Computed values

* Ti6O (space group P-31m), +2.4% uniaxial strain along [0001]: HSE (remark: without LO-TO splitting) highest-frequency Γ mode without LO–TO splitting 494 cm-1
* In2GaN3 (space group P3m1, #156): GGA-PBEsol (remark: without LO-TO splitting) highest-frequency Γ mode without LO–TO splitting 655 cm-1
* ScGaAl2N4 (space group P4mm): PET-MAD-S 1.6 (machine-learned potential) (remark: without LO-TO splitting) highest-frequency Γ mode without LO–TO splitting 778 cm-1
* SrMg2P2O8 (space group R-3, #148), fixed BaMg2P2O8 cell: r²SCAN (remark: without LO-TO splitting) highest-frequency Γ mode without LO–TO splitting 1161 cm-1
* La5TiIn2N2 (space group I4/mmm, #139): HSE (remark: without LO-TO splitting) highest-frequency Γ mode without LO–TO splitting 512 cm-1
* TaNbCo6Al4 (space group I4/mmm, #139): GGA-PBEsol (remark: without LO-TO splitting) highest-frequency Γ mode without LO–TO splitting 405 cm-1
* Mg2SSe (space group I-42d): r²SCAN (remark: without LO-TO splitting) highest-frequency Γ mode without LO–TO splitting 337 cm-1
* Zr2Se (space group P63/mmc): PET-MAD-S 1.6 (machine-learned potential) (remark: without LO-TO splitting) highest-frequency Γ mode without LO–TO splitting 229 cm-1
* Y2HfTi3Ir4 (space group C222, #21), -0.8% uniaxial strain parallel to [100]: GGA-PBEsol (remark: without LO-TO splitting) highest-frequency Γ mode without LO–TO splitting 329 cm-1
* CsHS (space group P21/m, #11), (010) plane strained biaxially by -1%: GGA-PBEsol (remark: without LO-TO splitting) highest-frequency Γ mode without LO–TO splitting 2572 cm-1
* RhAsSe (space group P213): r²SCAN (remark: without LO-TO splitting) highest-frequency Γ mode without LO–TO splitting 274 cm-1
* Sc4Ru (space group I4/m, #87): r²SCAN (remark: without LO-TO splitting) highest-frequency Γ mode without LO–TO splitting 264 cm-1